DFT results

LDA (VWN) predicts that cubic LiY2Al (Fm-3m) has a density of states within about 0.2 eV of the Fermi level of 0.878 states/eV per atom and a mean Fermi velocity of 2.297 10⁵ m/s. rSCAN predicts that trigonal AlNbC2 (P3m1) has a density of states within about 0.2 eV of the Fermi level of 0.133 states/eV per atom. PBEsol predicts that cubic CuTi (Pm-3m) (fixed CuZr cell) (remark: doubtful) has a density of states within about 0.2 eV of the Fermi level of 0.877 states/eV per atom, a mean Fermi velocity of 2.769 10⁵ m/s, a spin polarisation near the Fermi level of 1.58 % and a largest spin moment on one atom of 0.640 μB. LAK gives Nb3W4Mo (Cmm2) (+2% biaxial strain in the (001) plane) a density of states within about 0.2 eV of the Fermi level of 0.602 states/eV per atom. revTPSS predicts that orthorhombic Zr3AlN (Cmcm) has a density of states within about 0.2 eV of the Fermi level of 0.586 states/eV per atom. LDA gives hexagonal Ga2NP (P-6m2) (remark: doubtful) a density of states within about 0.2 eV of the Fermi level of 0.096 states/eV per atom. r2SCAN+rVV10 gives B2 MgSc (Pm-3m) a density of states within about 0.2 eV of the Fermi level of 1.055 states/eV per atom and a mean Fermi velocity of 3.639 10⁵ m/s. PBEsol predicts that PtCuNi (F-43m) has a density of states within about 0.2 eV of the Fermi level of 1.450 states/eV per atom, a mean Fermi velocity of 1.718 10⁵ m/s, a spin polarisation near the Fermi level of -74.74 % and a largest spin moment on one atom of 0.697 μB. PBE predicts that MnP-type nickel germanide (biaxially strained by -3% in the (010) plane, cell otherwise fixed) has a density of states within about 0.2 eV of the Fermi level of 0.281 states/eV per atom and a mean in-plane stress, positive in tension of -9.945 GPa. LDA gives tetragonal Zr5CN4 (I4/m) a density of states within about 0.2 eV of the Fermi level of 0.286 states/eV per atom. PBE gives hexagonal Ni4MgPb (P-6m2) (P = 10 GPa) a density of states within about 0.2 eV of the Fermi level of 0.630 states/eV per atom. PBE+U predicts that tetragonal La2TiRuO6 (P4/mmm) has a density of states within about 0.2 eV of the Fermi level of 0.257 states/eV per atom.